Calculated properties

Crystal; Case; Theory; Remark; Initial-state Zn 1s core-level shift (CLS) from the mean Zn binding energy in the defect-free film [eV]; Change in the atom's initial-state Zn 1s binding energy on introducing the defect [eV]
In-Ga-Zn oxide (amorphous, 3:1:2 metal atomic ratio); "Zn atom (bonded to 4 O; 4.00 Å from the defect) at an O vacancy (charge 0; the missing O was bonded to 2 In, 1 Ga and 1 Zn; nearest metals In at 1.7 Å, Ga at 1.8 Å, In at 2.7 Å, Zn at 2.7 Å and Ga at 3.6 Å)"; r2SCAN; "not checked against measurements; a learned potential made the glass; with the core hole its sign may differ"; -0.35; 0.02
In-Ga-Zn oxide (amorphous, 1:3:6 metal atomic ratio); "Zn atom (neighbours O at 1.93, 1.99 and 2.00 Å; H at 1.65 Å; nearest metal Zn at 2.84 Å; 1.65 Å from the defect) at an O vacancy holding one H (charge -1; as H on metal; the missing O was bonded to 1 In, 1 Ga and 2 Zn; nearest metals Zn at 1.9 Å, Zn at 2.0 Å, Ga at 2.0 Å, In at 2.2 Å and Zn at 2.8 Å)"; r2SCAN; "not checked against measurements; a learned potential made the glass; it may ionize in a larger cell; metals trap two of the electrons, and in HSE06 such forms are almost never as stable as charge +1; without the cell's charged background, about 0.2 eV higher per unit of positive charge; with the core hole its sign may differ"; 0.61; 0.66
In-Ga-Zn oxide (amorphous, 2:1:3 metal atomic ratio); "Zn atom (bonded to 4 O; to 5 O without the defect; 2.45 Å from the defect) at an O vacancy holding two H (charge +2; as one H on metal and a hydroxyl; the missing O was bonded to 3 In and 1 Zn; nearest metals In at 2.1 Å, In at 2.1 Å, Zn at 2.5 Å, In at 2.6 Å and Zn at 3.2 Å)"; r2SCAN; "not checked against measurements; a learned potential made the glass; without the cell's charged background, about 0.2 eV higher per unit of positive charge; with the core hole its sign may differ"; 0.19; 0.28
amorphous In-Zn oxide (In:Zn = 1:2); "Zn atom (bonded to 4 O; 3.60 Å from the defect) at an O vacancy (charge +2; the missing O was bonded to 2 In and 2 Zn; nearest metals Zn at 2.2 Å, In at 2.5 Å, Zn at 2.6 Å, In at 2.6 Å and Zn at 3.3 Å)"; r2SCAN; "not checked against measurements; a learned potential made the glass; without the cell's charged background, about 0.2 eV higher per unit of positive charge; with the core hole its sign may differ"; 0.24; 0.08
In-Ga-Zn oxide (amorphous, 1:4:1 metal atomic ratio); "Zn atom (bonded to 4 O; to 5 O without the defect; 2.50 Å from the defect) at an O vacancy (charge 0; the missing O was bonded to 1 In, 1 Ga and 1 Zn; nearest metals Ga at 1.5 Å, In at 1.8 Å, Zn at 2.5 Å, Ga at 3.3 Å and Ga at 3.5 Å)"; r2SCAN; "not checked against measurements; a learned potential made the glass; with the core hole its sign may differ"; 0.30; 0.23
In-Ga-Zn oxide (amorphous, 5:1:3 metal atomic ratio); "Zn atom (bonded to 4 O; to 5 O without the defect; 2.51 Å from the defect) at an O vacancy (charge +2; the missing O was bonded to 2 In and 2 Zn; nearest metals In at 2.3 Å, In at 2.5 Å, Zn at 2.5 Å, Zn at 2.7 Å and Zn at 2.8 Å)"; r2SCAN; "not checked against measurements; a learned potential made the glass; includes a lasting rearrangement of the glass; without the cell's charged background, about 0.2 eV higher per unit of positive charge; with the core hole its sign may differ"; 0.01; 0.21
In-Ga-Zn oxide (amorphous, 1:1:2 metal atomic ratio); "Zn atom (bonded to 4 O; 2.85 Å from the defect) at an O vacancy holding one H (charge -1; as H on metal; the missing O was bonded to 1 In and 3 Zn; nearest metals Zn at 1.7 Å, In at 1.8 Å, Zn at 2.2 Å, Zn at 2.5 Å and Zn at 3.5 Å)"; r2SCAN; "not checked against measurements; a learned potential made the glass; it may ionize in a larger cell; metals trap two of the electrons, and in HSE06 such forms are almost never as stable as charge +1; without the cell's charged background, about 0.2 eV higher per unit of positive charge; with the core hole its sign may differ"; -0.02; 0.04
amorphous gallium zinc oxide with an atomic Ga:Zn ratio of 1:1; "Zn atom (bonded to 3 O and 2 H; to 4 O without the defect; 1.76 Å from the defect) at an O vacancy holding two H (charge 0; as two H on metals; the missing O was bonded to 2 Ga and 1 Zn; nearest metals Ga at 1.8 Å, Zn at 2.0 Å, Zn at 3.0 Å, Zn at 3.1 Å and Ga at 3.2 Å)"; r2SCAN; "not checked against measurements; a learned potential made the glass; includes a lasting rearrangement of the glass; with the core hole its sign may differ"; 0.70; 0.52